Calculated properties

DD-RSH-CAM run on monoclinic Al7BN8 [No. 8], Fe_{i}, alloy with ordered site occupancies finished: distance from the Fe atom to its nearest neighbour, N (charge +3) = 1.86 Å, distance from the Fe atom to its nearest neighbour, N (charge +2) = 1.89 Å, distance from the Fe atom to its nearest neighbour, N (charge +1) = 1.89 Å, distance from the Fe atom to its nearest neighbour, B (charge -1) = 1.82 Å, distance from the Fe atom to its nearest neighbour, B (charge -2) = 1.91 Å, distance from the Fe atom to its nearest neighbour, B (charge -3) = 1.96 Å
optB86b-vdW run on parallel bilayer of Sb2Te3 in AbCaB BcAbC stacking, anion positions in capital letters, lowest atomic plane first (remark: not checked against measurements; sensitive to the choice of valence shells) finished: energy relative to AbCaB CaBcA stacking = 170.92 meV per unit cell, interlayer spacing between the facing atomic planes = 3.821 Å
r²SCAN run on tetragonal SrTiO3 [I4/mcm], Al on Ti's site next to a vacancy of O, charge +1, on the O site with 2 Ti at 1.96 Å and 4 Sr at 2.76 Å, atom: O with 1 Al at 1.78 Å, 1 Ti at 1.93 Å and 4 Sr at 2.75 to 2.80 Å, 1.8 Å from the defect finished: Bader charge of O (ground state) = -1.47 e, change in the Bader charge of O (from the perfect crystal) = -0.16 e
HISS run on β-carborundum, Si_{C}, net magnetization 1 μB (q = +1), 0 μB (q = 0) (remark: such values missed their lab check) finished: vertical emission energy if radiative (electron capture at charge +1) = 1.80 eV, vertical photoionization energy (electron release from charge 0) = 2.65 eV, vertical emission energy if radiative (hole capture at charge 0) = 0.10 eV, vertical photoionization energy (hole release from charge +1) = 0.95 eV
r²SCAN run on gallium monoarsenide (GaAs), nearest-neighbor O_{As}–Si_{Ga} pair, charge 0, Cs symmetry, atom: the defect's Si, with 1 O and 3 As as neighbours finished: single-atom (Einstein) wavenumber (stiffest axis, with all other atoms held) = 566 cm-1, single-atom (Einstein) wavenumber (middle axis, with all other atoms held) = 374 cm-1, single-atom (Einstein) wavenumber (softest axis, with all other atoms held) = 314 cm-1
LAK ΔSCF on r²SCAN geometries run on amorphous gallium-zinc oxide (1:2 Ga:Zn), O atom (neighbours Ga at 1.82 Å (which has 4 O), Ga at 1.89 Å (4 O), Zn at 2.00 Å (4 O)), defect-free, melt-quenched sample 5 (remark: not checked against measurements; a learned potential made the glass) finished: core-level O 1s binding-energy shift (relative to its element's mean in the defect-free film) = 0.29 eV
PBE0-D3(BJ)//ωB97X-D3(BJ) run on gas-phase ligand exchange between AlF3 and In(CH3)3 to form Al(CH3)F2 and In(CH3)2F (remark: not checked against measurements) finished: reaction enthalpy at 298 K = 39.2 kJ/mol
r²SCAN+rVV10 run on a free-standing (101) film of 8 cation layers cut from polar orthorhombic (Pca21) Hf0.5Zr0.5O2, polar axis c, Hf and Zr in alternate planes, with 3 NH3 taken up on each face per 37 Å² cell (remark: not checked against measurements; the bare film is only metastable; it may have no barrier to the lower form; some molecules are loosely bound and turn easily; sensitive to the arrangement of H; only metastable) finished: change in ionisation energy from the bare film (from the bulk band edge, mean of both faces) = -1.73 eV
transition-state theory on r²SCAN+rVV10 run on hydroxylated rutile SnO2(110) with terminal OH at 4.7 nm⁻² and bridging OH at 4.7 nm⁻², reaction O-H* + Si2Cl6 → O-Si(SiCl3)Cl2* + HCl (first ligand exchange; SiCl3 = trichlorosilyl), surface supercell of 1.29 nm² (remark: this method missed its lab check on barriers; a barrierless path may exist; sensitive to the slab's thickness) finished: log10 of the rate constant of crossing the barrier in s⁻¹ (from the adsorbed state, 300 °C) = 8.3, log10 of the rate constant of crossing the barrier in s⁻¹ (from the adsorbed state, 400 °C) = 8.8
rev-vdW-DF2 run on Al migration in bulk Cu (remark: the same calculation in r2SCAN missed its lab check) finished: activation energy including any defect formation = 1.77 eV
r²SCAN+rVV10 run on pristine (0001) facet of hexagonal-phase La2O3, O atom (bonded to C, and to 2 La of the surface) of intact adsorbed acetic acid, at a coverage of 0.83/nm² (remark: at best metastable, as a reacted form is lower) finished: bond length O-C = 1.35 Å, shortest bond length O-La (to the surface) = 2.43 Å, longest bond length O-La (to the surface) = 2.92 Å, height above the adsorbate-free surface's top heavy atom = 1.1 Å
r²SCAN+rVV10 run on H-terminated Ge(100)-(2×1) with one H per dimer atom, reaction Ge-H* + Ti(NMe2)4 → Ge-Ti(NMe2)3* + HNMe2 (ligand exchange on a hydrogen-ended surface), surface supercell of 1.28 nm² (remark: not checked against measurements) finished: adsorption energy before reaction (negative if bound) = -0.66 eV, reaction energy (from the separated reactants to the separated products) = -0.47 eV, reaction energy (from the separated reactants to the adsorbed products, before desorption) = -0.70 eV, desorption energy of the gaseous product = 0.23 eV
r²SCAN run on O diffusion along the (20-21)[1-210] symmetric tilt grain boundary in hcp Ru (remark: this method missed its lab check) finished: segregation energy from its most stable site in bulk Ru (negative if bound) = -1.19 eV
HSE run on tetragonal GaAlSb2 [No. 115], B_{i}, alloy with ordered site occupancies (remark: a lower state may be missing; the guest may have taken a host atom's site; a further charge may be stable; this method missed its lab check) finished: highest stable charge = 1 e
rev-vdW-DF2 run on reaction Ni(EtCp)2* → Ni(EtCp)* + (EtCp)* on Al/Ni-terminated NiAl(110) precovered with 11.0 H per nm², A = 1.64 nm² (remark: this method missed its lab check on clean surfaces' barriers) finished: activation barrier from the adsorbed reactant = 0.63 eV
r²SCAN+rVV10 run on α-cristobalite SiO2(101) with 4.9 single silanols per nm², band of the antisymmetric deformation of CH3 bonded to C (4 modes per cell) at the reacting site after the step O-H* + Ru(EtCp)(dmpd) → O-Ru(dmpd)* + EtCpH (dmpd = 2,4-dimethylpentadienyl), 1.6 nm² cell (remark: the product may have lower forms) finished: share of the named motion in the band = 78 %